Ag_Mg in MgZrSb₂ [#164] (1 of 9 replaced) was studied in PET-OMat-S (machine-learned potential), where its substitution energy equals 0.9 eV. Within MACE-MPA-0 (machine-learned potential), Lu₂Sc₂InN₅ [#5] is found to have an average volume per atom of 12 Å³/atom. Within HSE06, Zn_Ag× (site 3 of 5) in Ag₁₂Zn₃Ga [#123] (32-atom simulation cell, with respect to the elemental phases) (remark: doubtful: it includes the strain energy of another functional's geometry) is found to have a defect formation enthalpy ΔHf of -0.1 eV. V_P× (site 1 of 6) in GaB₂P₃ [#8] (24-atom simulation cell, with respect to the elemental phases) was studied in HSE06 (remark: doubtful: it includes the strain energy of another functional's geometry), where its defect formation enthalpy ΔHf equals 4.2 eV. Within r2SCAN+D3(BJ), AgCuAl₂Se₄ [#121] is found to have a hole conductivity effective mass (directional harmonic mean) of 0.418 m_e. Within PBEsol, V_La× in LaPd₂O₄ [#88] (28-atom simulation cell) is found to have a DOS near EF (about ±0.4 eV) of 0.722 states/eV per atom. Within rVV10, ZrSnS₂Te₂ [#6] is found to have an average volume per atom of 29 Å³/atom. Within optB88-vdW, a 2D slab of Y₂CBr₂ [#166] (2-layer) is found to have an average electron effective mass of 0.34 m_e. Within HSE06, AgSn4 [Ccce] is found to have a formation enthalpy of 0.1 eV atom⁻¹. Within HSE06+D3(BJ), Bi2Sb2STe5 [Cm] is found to have a theoretical largest energy gap near the Fermi level of 0.702 eV and a theoretical HOMO-LUMO energy gap ΔEHL of 0.702 eV. Within r2SCAN+SOC, Au4Ag3In2 [C2/m] is found to have a DOS near EF (about ±0.2 eV) of 0.289 states/eV per atom. Within HSE06, MgZn₃SSe₃ [#156] is found to have a formation enthalpy of -1.0 eV atom⁻¹. Ag8Cu [R-3] was studied in PET-MAD-S 1.6 (machine-learned potential), where its elastic stiffness constant C44 equals 25.91 GPa, its isotropic Poisson ratio (VRH) equals 0.343, its longitudinal acoustic velocity (polycrystalline average) equals 3.611 km s⁻¹, its polycrystalline transverse sound velocity equals 1.764 km s⁻¹ and its elastic Debye temperature θD equals 230.4 K. Zn_Cd in NiCdF₆ [#148] (1 of 4 replaced) was studied in BLYP, where its theoretical largest energy gap near the Fermi level equals 0.987 eV and its theoretical HOMO-LUMO energy gap ΔEHL equals 0.987 eV. Within PBEsol, Rb2NiBr5 [I4mm] (remark: without LO-TO splitting) is found to have a highest optical phonon frequency at Γ of 283 cm^-1. A 2D slab of HfPtSe₂Te₂ was studied in r2SCAN, where its cell parameter a equals 3.850 angstrom, its b-axis lattice constant equals 6.466 angstrom and its thickness between the outermost atoms equals 3.372 angstrom. antiperovskite Ti₃AlC was studied in PBEsol+DMFT, where its largest persistent d-electron local moment in the paramagnet equals 0.120 Bohr magnetons and its instantaneous d-shell moment (maximum over sites) equals 1.602 Bohr magnetons. Within MACE-MPA-0 (machine-learned potential), V_O× (2-fold site) in Hg₂ZnO₃ [#36] (36-atom simulation cell, with respect to the elemental phases) is found to have a defect formation enthalpy ΔHf of 1.7 eV. the (110) Ca₂LaRh surface [#63] (3.7 Å thick film) was studied in r2SCAN+SOC (remark: doubtful: it includes the strain energy of another functional's geometry), where its surface energy γ equals 0.8 J/m². Within r2SCAN, TiMnRh2 [P4/mmm] is found to have a cell parameter a of 3.093 angstrom and a unit cell dimension c of 6.048 angstrom. Within PBEsol, the (11-20) ordered Sr₀.₂₅Ca₀.₇₅Cu surface [#156] (10.4 Å thick film) is found to have a vacuum work function of 3.1 eV. Al_Ga in LiZn₂GaSe₄ [#121] (1 of 4 replaced) was studied in PBE0, where its theoretical largest energy gap near the Fermi level equals 3.423 eV and its theoretical HOMO-LUMO energy gap ΔEHL equals 3.423 eV. Within r2SCAN, the (010) TlHClBr surface [#8] (7.5 Å thick film) (remark: doubtful: it includes the strain energy of another functional's geometry) is found to have a surface energy γ of 0.1 J/m². Within PBEsol, the (11-20) ordered CdS₀.₈Se₀.₂ surface [#166] (7.7 Å thick film) is found to have a valence band maximum below the vacuum level of 5.1 eV.